Calculations on H3PO4-mediated Si–O bond scission in the SiO2 model cluster Si(OSiH3)F2-OSiH3 in water (microsolvated by 3 extra waters, 1 mol/L etchant, associative route) with ωB97M-V/SMD//B3LYP-D4 (remark: this method missed its lab check) yield a ΔG of the reactant complex vs. separated reactants (25 °C) of 25.0 kJ mol⁻¹, a ΔG for forming the first intermediate, an adduct, from the separate reactants at 25 °C of 41.5 kJ mol⁻¹, a ΔG(separated reactants → adduct Int2) at 25 °C of 55.1 kJ mol⁻¹, a G_rel of the 3rd TS (Si-O bond-breaking step, T = 25 °C, zero at isolated reactants) of 59.7 kJ mol⁻¹ and a Gibbs energy ΔG of the post-reactive complex relative to the reactants at infinite separation (25 °C) of 46.8 kJ mol⁻¹. With PBE0-D3(BJ)/SMD//B3LYP-D4, we obtain for hydrolysis of the Si–Si bond in the SiGe cluster model SiH(GeH3)(SiH3)-SiH3 in aqueous solution (in neat water with 3 additional explicit waters, direct route without adduct formation) (remark: this method missed its lab check) a ΔG of the reactant complex vs. separated reactants (25 °C) of 20.5 kJ mol⁻¹, a ΔG‡ relative to separated reactants (Si-O forming, Si-Si breaking, 4 H transfers, 25 °C) of 141.7 kJ mol⁻¹ and a Gibbs energy ΔG of the post-reactive complex relative to the reactants at infinite separation (25 °C) of -15.4 kJ mol⁻¹. With LC-ωPBE-D3(BJ)/SMD//B3LYP-D4, we obtain for In–O bond cleavage in In(OH)2(H2O)-OIn(OH)2(H2O) (a cluster model of In2O3) by H2O2 in aqueous solution with the reagent's O–O bond left intact (with 3 extra explicit water molecules and 1 M etchant, route where the new group first attaches to the metal) (remark: this method missed its lab check; includes the metal's uptake of water; the metal may hold too few waters; forms with a further bridge, which can be much lower, were left out) a ΔG of the reactant complex vs. separated reactants (25 °C) of -31.5 kJ mol⁻¹, a Gibbs free energy of the first transition state (In-O bond formation) relative to the separated reactants at 25 °C of -13.9 kJ mol⁻¹, a free energy of intermediate 1 (bond not yet cleaved, new ligand other than water bound to the metal) at 25 °C with respect to the separated reactants of -23.3 kJ mol⁻¹, a free energy at 25 °C of the second activated complex (2 hydrogen transfers) relative to the sum of the individual reactant free energies of -19.7 kJ mol⁻¹, a G(INT2) − G(separated reactants) at 25 °C (bond intact, new non-aqua ligand on the metal) of -30.2 kJ mol⁻¹ and a G_rel of the 3rd TS (In-O bond-breaking step, T = 25 °C, zero at isolated reactants) of 8.1 kJ mol⁻¹. Calculations on hydrolysis of the Si–Si bond in the SiGe cluster model SiH2(OH)-Si(SiH3)(GeH3)2 in aqueous solution (in neat water with 3 additional explicit waters, direct route without adduct formation) with r2SCAN-D4/SMD//B3LYP-D4 (remark: this method missed its lab check) yield a ΔG of the reactant complex vs. separated reactants (25 °C) of 12.7 kJ mol⁻¹, a Gibbs energy of the first transition state relative to the separated reactants (Si-O forms, Si-Si breaks and 2 H transfers, 25 °C) of 72.3 kJ/mol, a ΔG of the intermediate vs. separated reactants (bond broken, new group bound to the center, 25 °C) of 48.2 kJ mol⁻¹, a relative Gibbs energy of TS2 (hydrogen transfer, 25 °C, separated reactants as zero) of 42.9 kJ mol⁻¹ and a Gibbs energy ΔG of the post-reactive complex relative to the reactants at infinite separation (25 °C) of -66.2 kJ mol⁻¹. With ωB97M-V/C-PCM//B3LYP-D4, we obtain for the aqueous cleavage of the Ge-O bond of Ge(GeH3)3-OH (a cluster model of germanium) by HF with H3O⁺ (with 3 extra water molecules treated explicitly, 1 mol L⁻¹ preassembled etchant, via an associative pathway) (remark: this method missed its lab check) a ΔG of the reactant complex vs. separated reactants (25 °C) of 20.8 kJ mol⁻¹, a first transition-state free energy with respect to infinitely separated reactants (germanium–fluorine bond formation and hydrogen transfer, 25 °C) of 14.5 kJ mol⁻¹, a G(adduct intermediate) − G(separated reactants) at 25 °C of 9.3 kJ mol⁻¹, a Gibbs free energy of TS2 (Ge–O bond cleavage with H transfer) relative to the separated reactants at 25 °C of 6.4 kJ mol⁻¹ and a Gibbs energy ΔG of the post-reactive complex relative to the reactants at infinite separation (25 °C) of 9.2 kJ mol⁻¹. With ωB97M-V/C-PCM//B3LYP-D4, we obtain for the aqueous cleavage of the Si-O bond of Si(OH)2F-OSiH3 (a cluster model of SiO2) by F⁻ (3 further explicit waters, etchant at 1 mol/L, associative path) (remark: this method missed its lab check) a ΔG of the reactant complex vs. separated reactants (25 °C) of 2.9 kJ mol⁻¹, a Gibbs free energy of the first transition state (Si-F bond formation) relative to the separated reactants at 25 °C of 17.1 kJ mol⁻¹, a G(adduct intermediate) − G(separated reactants) at 25 °C of -0.9 kJ mol⁻¹, a ΔG(isolated reactants → transition state 2) for cleavage of the Si–O bond at 25 °C of 50.4 kJ mol⁻¹ and a Gibbs energy ΔG of the post-reactive complex relative to the reactants at infinite separation (25 °C) of 5.4 kJ mol⁻¹. Calculations on HF-mediated Sc–O bond scission in the Sc2O3 model cluster Sc(OH)F(H2O)-OSc(OH)2(H2O) in water (with 3 extra explicit water molecules and 1 M etchant, route where the new group first attaches to the metal) with ωB97M-V/C-PCM//B3LYP-D4 (remark: this method missed its lab check; includes the metal's uptake of water; the metal may hold too few waters; forms with a further bridge, which can be much lower, were left out) yield a ΔG of the reactant complex vs. separated reactants (25 °C) of -93.9 kJ mol⁻¹, a Gibbs free energy of the first transition state (Sc-F bond formation) relative to the separated reactants at 25 °C of -57.8 kJ mol⁻¹, a Gibbs free energy of the intermediate (bond intact, new non-water ligand on the metal) relative to the separated reactants at 25 °C of -125.3 kJ mol⁻¹, a ΔG(isolated reactants → transition state 2) for cleavage of the Sc–O bond at 25 °C of -84.6 kJ mol⁻¹ and a Gibbs energy ΔG of the post-reactive complex relative to the reactants at infinite separation (25 °C) of -112.0 kJ mol⁻¹. Calculations on water-induced Si–O bond scission in aqueous Si(OH)3-OSiF3 (a molecular model of SiO2) (3 additional explicit water molecules, pure water, associative mechanism) with ωB97M-V/C-PCM//B3LYP-D4 (remark: this method missed its lab check) yield a ΔG of the reactant complex vs. separated reactants (25 °C) of 12.7 kJ mol⁻¹, a Gibbs free energy of the first transition state (Si-O bond formation) relative to the separated reactants at 25 °C of 46.5 kJ mol⁻¹, a ΔG for forming the first intermediate, an adduct, from the separate reactants at 25 °C of 32.8 kJ mol⁻¹, a ΔG(separated reactants → adduct Int2) at 25 °C of 58.2 kJ mol⁻¹, a G_rel of the 3rd TS (Si-O bond-breaking step, T = 25 °C, zero at isolated reactants) of 81.8 kJ mol⁻¹ and a Gibbs energy ΔG of the post-reactive complex relative to the reactants at infinite separation (25 °C) of 27.5 kJ mol⁻¹.